DFT results

aqueous [Ta(C3H6NO3)(OH)4] (octahedral, singlet, ligand bound by 1 alcohol O and 1 carboxyl O, protonated at amine N; ligand, in any protonation state: L-serinate) was studied in B3LYP-D4/C-PCM with 12 explicit outer waters, where its mean bond length from Ta to the ligand's alcohol O equals 2.061 Å, its mean bond length from Ta to the ligand's carboxyl O equals 2.170 Å, its mean bond length from Ta to hydroxide equals 1.958 Å, its number of hydrogen bonds donated to the outer waters equals 5 and its number of hydrogen bonds accepted from the outer waters equals 7.

Tin substituting for indium complexed with interstitial oxygen in bixbyite indium(III) oxide (charge -1, on the In site with 6 O at 2.13 to 2.23 Å, atom: In with 7 O at 2.15 to 2.52 Å, 2.2 Å from the defect) was studied in HSE06 ΔSCF on r2SCAN geometries (remark: such values missed their lab check, which had only other elements), where its core-level In 3d binding-energy shift (relative to the same site in the perfect crystal) equals -0.59 eV and its core-level In 3d binding-energy shift (relative to the mean over In's sites in the perfect crystal) equals -0.58 eV.

wurtzite GaN with 8.33% B on the cation sublattice ((0001) film, +1% epitaxial strain, one Ga<sub>44</sub>B<sub>4</sub>N<sub>48</sub> SQS supercell, single-domain state) was studied in r2SCAN+rVV10, where its clamped-ion piezoelectric constant e33 equals -0.83 C/m², its internal-strain part of the piezoelectric constant e33 equals 1.59 C/m² and its clamped-ion elastic constant C33 equals 473 GPa.

Within LAK on r2SCAN geometries, As-doped Si<sub>3</sub>Ge (P-4m2, 1.56% of Ge sites substituted, 1.9×10²⁰ cm⁻³) (ordered alloy, neutral dopants in a periodic supercell, undoped r2SCAN lattice parameters, without SOC) (remark: the same calculation in HSE06 missed its lab check; the sampled k-points may miss some valleys) is found to have an optical effective mass (undoped host with as many electrons in jellium) of 0.444 m_e and a unscreened plasma energy (undoped host with as many electrons in jellium) of 0.765 eV.

Within HSE06+rVV10 on r2SCAN+rVV10 geometries, V single atom on a free-standing 1H-MoS<sub>2</sub> monolayer with a single O-for-S substitution in the top S layer (remark: the same calculation in r2SCAN+rVV10 missed its lab check) is found to have a binding energy (at its deepest site, against the free atom, positive if bound) of 2.50 eV, an energy relative to the free atom (at the transition state for passing through) of 0.17 eV, an energy relative to an adatom on the pristine sheet (at its deepest site) of -0.49 eV and an energy relative to an adatom on the pristine sheet (at the transition state for passing through) of 2.18 eV.

Within r2SCAN-D4//ωB97X-D3(BJ), the gas-phase ion-pair formation e⁻ + AlMe2(CH2Ph) → AlMe(CH2Ph)⁺ (rearranged) + CH3⁻ + e⁻ (remark: not checked against measurements) is found to have a thermochemical threshold energy at 0 K of 9.19 eV.

Within ωB97M-V//ωB97X-D3(BJ), the gas-phase reaction CH3C(O)OH + SiF(OSiH3)3 → HF + Si(OSiH3)3(OC(O)(CH3)) (second reactant: a molecular model of a fluoride; surface modeled: silica) (remark: not checked against measurements) is found to have a reaction enthalpy at 298 K of 35.4 kJ/mol, a Gibbs energy of reaction at 100 °C and 1 bar of 50.3 kJ/mol, a Gibbs energy of reaction at 200 °C and 1 bar of 53.9 kJ/mol, a Gibbs energy of reaction at 300 °C and 1 bar of 57.3 kJ/mol and a Gibbs energy of reaction at 400 °C and 1 bar of 60.5 kJ/mol.

Within DD-r2SCAN, Ni on Zn's site in zinc-blende ZnSe [F-43m] (net spin 2 μB at charge 0 and 1 μB at charge -1) (remark: such barriers missed their lab check, and real ones can be far lower) is found to have a classical capture barrier from the configuration-coordinate curves (electron capture at charge 0) of 0.25 eV and a Marcus capture barrier (electron capture at charge 0) of 0.22 eV.

Within r²SCAN, nitrogen incorporated in place of oxygen in a low-density amorphous InGaZnO<sub>4</sub> network (mass density 5.53 g/cm³) (original O-site coordination: 1 Ga + 3 Zn at 1.88, 1.96, 2.03 and 2.12 Å, respectively) (remark: a learned potential made the glass; not checked against measurements, and a related check on crystals missed; a single hole may be bound too weakly; one site in one model; includes a lasting rearrangement of the glass) is found to have an effective correlation energy U of -0.45 eV.

Within ωB97M-V//r2SCAN+rVV10, the reaction SiH4(g) → SiH3* + H* (dissociative adsorption; SiH3 goes to the Ge atom and H to the Si atom) at the two atoms of one dimer (bare Si and bare Ge) on H-terminated Si(001)-(2×1) except at the reaction site (2.36 nm² surface cell) (remark: r2SCAN+rVV10 missed its lab check on barriers) is found to have an activation barrier (from the adsorbed state) of 0.44 eV, a transition-state energy (relative to the separated reactants) of 0.02 eV, a reverse barrier of 2.25 eV and an overall barrier (largest rise from any state to a later one) of 0.44 eV.

The recoil ejection of NH from the surface of β-Si3N4(0001) with 6.0 F and 6.0 NH per nm² (kick along the outward normal to the group NH as a whole, which has 2 N-Si bonds to the surface and whose N lies 1.32 Å below the highest atom, 1.50 nm² cell at 0 K, one trajectory after a recoil of 12.06 eV) was studied in r2SCAN molecular dynamics, where its rise of the NH (at 65.06 fs) equals 3.51 Å, its rise of the NH (at 84.9 fs) equals 4.01 Å and its rise of the NH (at 105.01 fs) equals 4.51 Å.

Zn substituting for Ga in free-standing monolayer GaSe was studied in dielectric-dependent range-separated hybrid r2SCAN, where its most stable charge with Fermi level in mid gap equals -1 e, its highest stable charge equals 1 e and its lowest stable charge equals -1 e.

Within LDA on r2SCAN+rVV10 geometries, Y impurity replacing Zr at the 180° DW on (100) in the polar o-phase (Pca2_1) of ZrO<sub>2</sub> (tetragonal order parameter of equal sign on both sides, polar layers in registry, charge q = -1, defect at (0, 0, 0) referred to the nonpolar parent cell, 51 Å² of wall per defect) (remark: not checked against measurements; the fixed cell favours places midway through a step; uncorrected for its images' field, which can attract the wall) is found to have a binding energy to the wall (positive if they attract) of 0.052 eV.

Al(N(CH3)3) adsorbed on Al-terminated θ-CuAl2(001) was studied in rev-vdW-DF2, where its net Bader charge on the adsorbate equals 0.26 e, its work function change on adsorption (one adsorbate per 1.46 nm²) equals -1.06 eV and its highest harmonic wavenumber of the adsorbate equals 3034 cm-1.

Within transition-state theory on HSE06-D3(BJ)//r2SCAN+rVV10, the reaction O-H* + SiMe3(NMe2) → O-SiMe3* + HNMe2 (SiMe3(NMe2) = (dimethylamino)trimethylsilane) on OH-terminated amorphous SiO<sub>2</sub> (4.1 OH nm⁻²) (surface cell area 1.45 nm², p = 10 Pa) (remark: r2SCAN+rVV10 missed its lab check on sticking probabilities; one patch of a glass that a learned potential made; the saddle may be that of another motion; the slab has a lower form) is found to have a log10 of the net rate per site in s⁻¹, ignoring competing reactions (150 °C) of 1.4, a log10 of the net rate per site in s⁻¹, ignoring competing reactions (250 °C) of 0.6, a log10 of the net rate per site in s⁻¹, ignoring competing reactions (350 °C) of 0.0 and a log10 of the net rate per site in s⁻¹, ignoring competing reactions (450 °C) of -0.4.

Interstitial indium in corundum (aluminum oxide) (in the energetically most favorable arrangement on its migration route) was studied in r²SCAN (remark: a rival form or path lies close; not checked against measurements), where its lowest principal value of the elastic dipole (positive if it expands the crystal) (charge +1, Fermi level at the valence band top) equals 37.5 eV, its middle principal value of the elastic dipole (positive if it expands the crystal) (charge +1, Fermi level at the valence band top) equals 42.1 eV and its highest principal value of the elastic dipole (positive if it expands the crystal) (charge +1, Fermi level at the valence band top) equals 56.4 eV.

a single Ga-for-Mo substitution 2.3 Å deep in the Mo/Si-terminated (110) slab of tetragonal MoSi<sub>2</sub> was studied in RPBE on rescaled rev-vdW-DF2 geometries (remark: the same calculation in rev-vdW-DF2 missed its lab check on pure metals), where its substitution energy (Ga taken from gaseous GaH3 minus 3/2 H2, Mo returned to solid Mo) equals 2.37 eV and its segregation energy (from the like site 4.6 Å deep, negative if this site is favored) equals -0.57 eV.

dissociative electron ionisation of isolated ZnH(NiPr<sub>2</sub>) (products: ZnH, rearranged NiPr<sub>2</sub>⁺, 2 e⁻) was studied in r2SCAN-D4//ωB97X-D3(BJ) (remark: not checked against measurements), where its thermochemical threshold energy at 0 K equals 8.16 eV.

An O atom (bonded to 3 In; 3.74 Å from the defect) at an O vacancy (charge +2; the missing O was bonded to 2 In and 2 Zn; nearest metals Zn at 1.8 Å, In at 2.3 Å, Zn at 2.9 Å, In at 2.9 Å and Zn at 3.2 Å) in amorphous In-Ga-Zn oxide (In:Ga:Zn = 2:1:2) was studied in LAK on r2SCAN geometries (remark: such values missed their lab check; a learned potential made the glass), where its quadrupole coupling C_Q of ¹⁷O equals 4.97 MHz.

cyclo[C(CH<sub>2</sub>CH<sub>3</sub>)CCHCHCH]* → cyclo[C(CHCH<sub>3</sub>)CCHCHCH]* + H* on Ru(10-15) was studied in harmonic transition-state theory on optB88-vdW//rev-vdW-DF2 (remark: the same calculation in rev-vdW-DF2 missed its lab check on barriers), where its log10 of the forward rate constant in s⁻¹ (200 °C) equals 8.5, its log10 of the forward rate constant in s⁻¹ (300 °C) equals 9.2, its log10 of the forward rate constant in s⁻¹ (400 °C) equals 9.8 and its log10 of the backward rate constant in s⁻¹ (300 °C, per site at unit coverages) equals 5.8.

the elementary step TiNI3* → TiI3* + N* over the TiN(100) facet terminated by both nitrogen and titanium was studied in RPBE//rev-vdW-DF2 (remark: this method puts whole depositions too far uphill), where its reaction energy (each species adsorbed separately) equals 2.46 eV.

Within DD-RSH-CAM, interstitial copper in zinc telluride [F-43m, no. 216] is found to have a distance from the Cu atom to its nearest neighbour, Te (charge +1) of 2.60 Å.

Within HSE, a missing carbon atom in 3C-silicon carbide [F-43m, no. 216] (3C polytype, charge +1, spin 1/2, about Cs symmetry, nucleus: Si with 3 C at 1.86 to 1.90 Å, 3.22 Å from the atom with the most spin, mean of 2 alike) is found to have a net spin on the atom (in its Voronoi cell) of 0.154 electrons, a net s spin on the atom (in its PAW sphere) of 0.013 electrons, a net p spin on the atom (in its PAW sphere) of 0.047 electrons and a net d spin on the atom (in its PAW sphere) of 0.007 electrons.

Within B2GP-PLYP-D3(BJ)//ωB97X-D3(BJ), the gas-phase dissociative ionization e⁻ + IrCp(CO)2 → Ir(CO)2⁺ + Cp + 2 e⁻ (remark: not checked against measurements; a ground state's spin is unsure) is found to have a thermochemical threshold energy at 0 K of 12.91 eV.

Within ωB97X-D3(BJ), gaseous GeCl2(py) (name: dichloro(pyridine)germanium) is found to have a Hirshfeld charge on the Ge atom of 0.21 e, a Hirshfeld charge on each Cl atom of -0.27 e and a Hirshfeld charge on the pyridine ligand of 0.32 e.

Within r²SCAN, Rh at an Ru site in a-Ru<sub>70</sub>Ta<sub>30</sub> (average over sites) (remark: not checked against measurements; a learned potential made the glass; sites were chosen for an easy hop of the host's atom) is found to have a binding energy to a neighbouring Ru vacancy (positive if they attract) of 0.05 eV and a barrier to hop into a neighbouring Ru vacancy of 0.37 eV.

Within r2SCAN ΔSCF on r2SCAN+rVV10 geometries, a Ti atom (in C8H23N4Ti; bonded to H and 4 N) of reacted Ti(NMe2)4 (split into C8H23N4Ti (on W) and H (on W)) on bare W(110) surface (adsorbed at a surface density of 0.88 × 10¹⁴ per cm²) (remark: not checked against measurements; other products may be lower; less sure for a transition metal in a compound) is found to have a core-level Ti 2p3/2 binding-energy shift (relative to Ti bonded to 4 N in gaseous Ti(NMe2)4, after adding the adsorbate-free surface's work function) of -0.76 eV, an initial-state part of the Ti 2p3/2 shift (relative to Ti bonded to 4 N in gaseous Ti(NMe2)4, after adding the adsorbate-free surface's work function) of 2.34 eV and a final-state (screening) part of the Ti 2p3/2 shift (relative to Ti bonded to 4 N in gaseous Ti(NMe2)4, after adding the adsorbate-free surface's work function) of -3.10 eV.

wurtzite AlN doped with In (8.33% of all cation sites), with the dopants filling adjacent c-planes in sequence (unstressed, Al<sub>44</sub>In<sub>4</sub>N<sub>48</sub> simulation cell, collective (uniform) polarization switching through a layered hexagonal intermediate structure) was studied in LDA (remark: the same calculation in r2SCAN+rVV10 missed its lab check; real films switch at far lower fields), where its intrinsic coercive field from the path's steepest slope (forward) equals 31.0 MV/cm and its intrinsic coercive field from the path's steepest slope (backward) equals 31.0 MV/cm.

A substitutional platinum atom complexed with interstitial hydrogen in silicon-I (total spin moment of 1 μB in the 0 charge state and 0 μB in the -1 charge state) was studied in r²SCAN (remark: the spin is unsure; this method missed its lab check), where its transition level above valence band (0/-1) equals 0.54 eV and its transition level below conduction band (0/-1) equals 0.24 eV.

Bromine hopping between interstitial positions in iridium [Fm-3m, no. 225] was studied in r2SCAN+rVV10 + harmonic transition-state theory on rescaled r2SCAN geometries and vibrations (remark: not checked against measurements; the small cell strains the interstitial, raising its energy; the small cell strains the saddle, raising its energy; most of the impurity would be trapped at vacancies, so a measured diffusivity would be lower), where its log10 of the diffusivity in m²/s (100 °C) equals -24.4, its log10 of the diffusivity in m²/s (400 °C) equals -16.1, its log10 of the diffusivity in m²/s (800 °C) equals -12.3, its activation energy of diffusion (Arrhenius slope at 400 °C) equals 1.37 eV and its log10 of the diffusion prefactor D0 in m²/s (400 °C) equals -5.9.

a free-standing (110) film of 12 cation layers cut from cubic (Fm-3m) HfO2 (bare, held to its symmetry) was studied in r2SCAN+rVV10 (remark: not checked against measurements; keeps its phase only while its symmetry is held), where its surface stress along the cell's 5.04 Å edge (positive if tensile) equals -2.61 N/m, its surface stress perpendicular to the cell's 5.04 Å edge (positive if tensile) equals 6.43 N/m and its magnitude of the shear surface stress along the cell's 5.04 Å edge equals 0.03 N/m.

initially bare Mo(110), after adsorbing 4.8 N per nm² (0.84 nm² cell) was studied in r2SCAN+rVV10 (remark: this method missed its lab check on level shifts), where its work function equals 4.92 eV and its change in work function from the unmodified surface equals 0.26 eV.